## vacancy-ordered double perovskite rubidium hexabromopalladate (space group Fm$\bar{3}$m)
self-consistent phonons (a learned potential corrected by r2SCAN+rVV10, on DFT's structure as the potential relaxed it when warm) results
anharmonicity σ at 300 K by SCPH in a potential corrected to r2SCAN+rVV10: 0.25